Simulation summary

r²SCAN gives monoclinic Ba2MgSi2O7 an rms displacement u_rms of Si along [100] at T = 298 K of 0.073 angstrom, an RMS atomic displacement (Si, b axis, 298 K) of 0.075 angstrom, a u_rms of Si along c at 298 K of 0.071 angstrom, an rms displacement u_rms of O along [100] at T = 298 K of 0.099 angstrom, an RMS atomic displacement (O, b axis, 298 K) of 0.092 angstrom and a u_rms of O along c at 298 K of 0.097 angstrom.
r²SCAN+U predicts that Ba4Mn3HfO12 [R-3m, #166] has a u_rms of O along c at 298 K of 0.080 angstrom and a root-mean-square displacement of oxygen perpendicular to the c axis at 298 K of 0.080 angstrom.
r²SCAN+U gives ZnMnO3 [R-3] a u_rms of Zn along c at 298 K of 0.083 angstrom, a root-mean-square displacement of zinc perpendicular to the c axis at 298 K of 0.074 angstrom, a u_rms of Mn along c at 298 K of 0.061 angstrom, a root-mean-square displacement of manganese perpendicular to the c axis at 298 K of 0.055 angstrom, a u_rms of O along c at 298 K of 0.076 angstrom and a root-mean-square displacement of oxygen perpendicular to the c axis at 298 K of 0.070 angstrom.
r²SCAN predicts that BaSrSiO4 [P212121] has an rms displacement u_rms of Si along [100] at T = 298 K of 0.069 angstrom, an RMS atomic displacement (Si, b axis, 298 K) of 0.068 angstrom, a u_rms of Si along c at 298 K of 0.068 angstrom, an rms displacement u_rms of O along [100] at T = 298 K of 0.102 angstrom, an RMS atomic displacement (O, b axis, 298 K) of 0.099 angstrom and a u_rms of O along c at 298 K of 0.101 angstrom.
r²SCAN+rVV10 predicts that Na2AuBi [Cmcm, #63] has an rms displacement u_rms of Na along [100] at T = 298 K of 0.178 angstrom, an RMS atomic displacement (Na, b axis, 298 K) of 0.215 angstrom, a u_rms of Na along c at 298 K of 0.162 angstrom, an rms displacement u_rms of Au along [100] at T = 298 K of 0.192 angstrom, an RMS atomic displacement (Au, b axis, 298 K) of 0.150 angstrom and a u_rms of Au along c at 298 K of 0.125 angstrom.
r²SCAN gives Sr3YRhO6 [R-3c, #167] a u_rms of Sr along c at 298 K of 0.075 angstrom, a root-mean-square displacement of strontium perpendicular to the c axis at 298 K of 0.075 angstrom, a u_rms of Y along c at 298 K of 0.058 angstrom, a root-mean-square displacement of yttrium perpendicular to the c axis at 298 K of 0.066 angstrom, a u_rms of Rh along c at 298 K of 0.052 angstrom and a root-mean-square displacement of rhodium perpendicular to the c axis at 298 K of 0.057 angstrom.
r²SCAN+rVV10 gives CdAlBiTe [R3m] a u_rms of Cd along c at 298 K of 0.143 angstrom, a root-mean-square displacement of cadmium perpendicular to the c axis at 298 K of 0.159 angstrom, a u_rms of Al along c at 298 K of 0.125 angstrom, a root-mean-square displacement of aluminum perpendicular to the c axis at 298 K of 0.126 angstrom, a u_rms of Bi along c at 298 K of 0.126 angstrom and a root-mean-square displacement of bismuth perpendicular to the c axis at 298 K of 0.118 angstrom.
r²SCAN+rVV10 predicts that NH4Gd(C2O4)2·H2O [P2/c, #13] has an rms displacement u_rms of O along [100] at T = 298 K of 0.156 angstrom, an RMS atomic displacement (O, b axis, 298 K) of 0.133 angstrom and a u_rms of O along c at 298 K of 0.154 angstrom.
r²SCAN predicts that SrRuO3 [C2/m, #12] has an rms displacement u_rms of O along [100] at T = 298 K of 0.074 angstrom, an RMS atomic displacement (O, b axis, 298 K) of 0.072 angstrom and a u_rms of O along c at 298 K of 0.075 angstrom.
r²SCAN gives Y3InS6 [Pnnm] an rms displacement u_rms of S along [100] at T = 298 K of 0.088 angstrom, an RMS atomic displacement (S, b axis, 298 K) of 0.084 angstrom and a u_rms of S along c at 298 K of 0.085 angstrom.
r²SCAN+U gives Ni3(AsO4)2 [P-1] an rms displacement u_rms of Ni along [100] at T = 298 K of 0.072 angstrom, an RMS atomic displacement (Ni, b axis, 298 K) of 0.073 angstrom, a u_rms of Ni along c at 298 K of 0.082 angstrom, an rms displacement u_rms of As along [100] at T = 298 K of 0.060 angstrom, an RMS atomic displacement (As, b axis, 298 K) of 0.060 angstrom and a u_rms of As along c at 298 K of 0.065 angstrom.
r²SCAN+U predicts that CaMn3O(PO4)3 [P21/m, #11] has an rms displacement u_rms of P along [100] at T = 298 K of 0.101 angstrom, an RMS atomic displacement (P, b axis, 298 K) of 0.066 angstrom, a u_rms of P along c at 298 K of 0.072 angstrom, an rms displacement u_rms of O along [100] at T = 298 K of 0.121 angstrom, an RMS atomic displacement (O, b axis, 298 K) of 0.092 angstrom and a u_rms of O along c at 298 K of 0.103 angstrom.